Simulation summary

## trigonal Mo₂W₂Se₆TeS [P3m1]
PET-OMAD-S+D3(BJ) (machine-learned potential) results
elastic constant C44: 28.25 GPa
highest zone-centre vibration of the computed cell: 425.3 cm⁻¹
Poisson's ratio (Hill average): 0.237

## Mg6Te5Se [P31m]
PET-OMat-S (machine-learned potential) results
elastic constant C44: 11.37 GPa
highest zone-centre vibration of the computed cell: 269.3 cm⁻¹
Poisson's ratio (Hill average): 0.343
longitudinal speed of sound in a polycrystal: 3.868 km/s
transverse speed of sound in a polycrystal: 1.892 km/s
elastic Debye temperature: 197.0 K

## rhombohedral Ti₇CN₆ [R3̄m]
SevenNet-l3i5 (machine-learned potential) results
elastic constant C44: 160.9 GPa
Poisson's ratio (Hill average): 0.278

## Mg2LaTaO6 [R-3]
MACE-MPA-0+D3(BJ) (machine-learned potential) results
elastic constant C44: 70.74 GPa
Poisson's ratio (Hill average): 0.282
longitudinal speed of sound in a polycrystal: 6.524 km/s
transverse speed of sound in a polycrystal: 3.594 km/s
elastic Debye temperature: 508.0 K

## rhombohedral AlIn₄P₅ [R3m]
GFN1-xTB (tight binding) results
elastic constant C44: 23.89 GPa

## rhombohedral SnCdMgGeO₆ [R3]
MACE-MPA-0 (machine-learned potential) results
elastic constant C44: 79.10 GPa
highest zone-centre vibration of the computed cell: 674.8 cm⁻¹
energy of mixing from Cd2SnGeO6 and Mg2SnGeO6 in the R3 structure: 11.11 meV/atom
Poisson's ratio (Hill average): 0.289
longitudinal speed of sound in a polycrystal: 6.702 km/s
transverse speed of sound in a polycrystal: 3.653 km/s

## TaNbN2 [P321]
PET-OMAD-S (machine-learned potential) results
elastic constant C44: 187.3 GPa

## tetragonal SnSi₂Ge₃ [I4̄m2]
SevenNet-0 (machine-learned potential) results
elastic constant C44: 18.43 GPa

## tetragonal Pt₄Ir [I4/m]
MACE-MPA-0 (machine-learned potential) results
elastic constant C44: 94.27 GPa

## Pb4CdTe5 [I4/m]
PET-OMAD-S (machine-learned potential) results
elastic constant C44: 9.43 GPa
Poisson's ratio (Hill average): 0.298
longitudinal speed of sound in a polycrystal: 2.886 km/s
transverse speed of sound in a polycrystal: 1.547 km/s
elastic Debye temperature: 161.9 K

## TiCuAl [P3m1]
PET-OMAD-S (machine-learned potential) results
elastic constant C44: 36.21 GPa
Poisson's ratio (Hill average): 0.365

## tetragonal Hg₄MgS₅ [I4̄m2]
MACE-MPA-0 (machine-learned potential) results
elastic constant C44: 24.62 GPa

## tetragonal FeTl₂GeTe₄ [I4̄2m]
SevenNet-l3i5 (machine-learned potential) results
elastic constant C44: 6.64 GPa
Poisson's ratio (Hill average): 0.327
longitudinal speed of sound in a polycrystal: 2.113 km/s
transverse speed of sound in a polycrystal: 1.071 km/s
elastic Debye temperature: 112.6 K

## Hf6NbN7 [R-3m]
PET-OMAD-S (machine-learned potential) results
elastic constant C44: 203.2 GPa
Poisson's ratio (Hill average): 0.247

## rhombohedral Al₅P₄As [R3m]
PET-OMAD-S+D3(BJ) (machine-learned potential) results
elastic constant C44: 35.64 GPa
Poisson's ratio (Hill average): 0.291
Vickers hardness (empirical estimate): 6.179 GPa
longitudinal speed of sound in a polycrystal: 7.145 km/s
transverse speed of sound in a polycrystal: 3.881 km/s
elastic Debye temperature: 471.8 K

## trigonal Zn₃SSeTe [P3m1]
PET-OMat-S (machine-learned potential) results
elastic constant C44: 21.55 GPa
Poisson's ratio (Hill average): 0.299
longitudinal speed of sound in a polycrystal: 4.166 km/s
transverse speed of sound in a polycrystal: 2.231 km/s
elastic Debye temperature: 255.8 K

## rhombohedral Al₂Ga₃PAs₄ [R3m]
GFN1-xTB (tight binding) results
elastic constant C44: 27.13 GPa
Poisson's ratio (Hill average): 0.283
Vickers hardness (empirical estimate): 4.714 GPa

## hexagonal CdCu₂Li [P6₃/mmc]
PET-MAD-S 1.6 (machine-learned potential) results
elastic constant C44: 20.74 GPa

## Si3C2Ge [I-4m2]
MACE-MPA-0 (machine-learned potential) results
elastic constant C44: 69.60 GPa

## tetragonal In₃P₂As [I4̄m2]
PET-OMAD-S (machine-learned potential) results
elastic constant C44: 39.01 GPa
Poisson's ratio (Hill average): 0.295
longitudinal speed of sound in a polycrystal: 4.451 km/s
transverse speed of sound in a polycrystal: 2.398 km/s
elastic Debye temperature: 267.9 K

## Ga5Al2As3Sb4 [R3m]
PET-OMat-S (machine-learned potential) results
elastic constant C44: 27.45 GPa
Poisson's ratio (Hill average): 0.246
Vickers hardness (empirical estimate): 4.548 GPa

## tetragonal Cd₄ZnS₄Te [I4̄m2]
Stillinger-Weber (force field) results
elastic constant C44: 30.79 GPa
highest zone-centre vibration of the computed cell: 427.5 cm⁻¹
energy of mixing from Zn5S4Te and Cd5S4Te in the I-4m2 structure: 9.927 meV/atom

## Ca2TiSnO6 [P4/mmm]
rigid-ion Morse (force field) results
elastic constant C44: 97.09 GPa
highest zone-centre vibration of the computed cell: 861.1 cm⁻¹
Poisson's ratio (Hill average): 0.254
longitudinal speed of sound in a polycrystal: 7.994 km/s
transverse speed of sound in a polycrystal: 4.588 km/s
elastic Debye temperature: 659.8 K

## CoCu [R-3m]
MEAM (force field) results
elastic constant C44: 56.83 GPa
Poisson's ratio (Hill average): 0.347
longitudinal speed of sound in a polycrystal: 5.718 km/s
transverse speed of sound in a polycrystal: 2.766 km/s
elastic Debye temperature: 408.8 K

## TiBrCl [P4/nmm]
PET-OMat-S+D3(BJ) (machine-learned potential) results
elastic constant C44: 21.41 GPa
Poisson's ratio (Hill average): 0.227
longitudinal speed of sound in a polycrystal: 4.992 km/s
transverse speed of sound in a polycrystal: 2.967 km/s
elastic Debye temperature: 350.5 K

## hexagonal MoHfN₂ [P6̄m2]
PET-OMat-S (machine-learned potential) results
elastic constant C44: 171.2 GPa
Poisson's ratio (Hill average): 0.247
longitudinal speed of sound in a polycrystal: 6.856 km/s
transverse speed of sound in a polycrystal: 3.976 km/s
elastic Debye temperature: 592.0 K

## trigonal VBGe₂ [P3m1]
PET-MAD-S 1.6 (machine-learned potential) results
elastic constant C44: 19.75 GPa
Poisson's ratio (Hill average): 0.323
longitudinal speed of sound in a polycrystal: 4.614 km/s
transverse speed of sound in a polycrystal: 2.359 km/s
elastic Debye temperature: 317.9 K

## rhombohedral Al₂InSc₂N₅ [R3m]
PET-OMat-S (machine-learned potential) results
elastic constant C44: 109.8 GPa
Poisson's ratio (Hill average): 0.248

## tetragonal NbZrHfN₃ [I4mm]
PET-OMat-S (machine-learned potential) results
elastic constant C44: 79.43 GPa
Poisson's ratio (Hill average): 0.295
longitudinal speed of sound in a polycrystal: 6.672 km/s
transverse speed of sound in a polycrystal: 3.600 km/s
elastic Debye temperature: 527.7 K

## BeZn3S3Se [R3m]
PET-MAD-S 1.6 (machine-learned potential) results
elastic constant C44: 33.87 GPa

## tetragonal Al₆Co₇Ti [P4/mmm]
PET-OMat-S (machine-learned potential) results
elastic constant C44: 123.3 GPa
Poisson's ratio (Hill average): 0.287

## rhombohedral GaInSSe [R3m]
SevenNet-0+D3(BJ) (machine-learned potential) results
elastic constant C44: 7.13 GPa